Crystal, Space group, Functional, Remark, Formation energy per atom [eV per atom]
Ag3SiTe4, Pmn21, DFT (r2SCAN), -, -0.1
PtNb2Se6, C2/m, PET-OMat-S (machine-learned potential), doubtful: it includes the strain energy of another functional's geometry, -0.6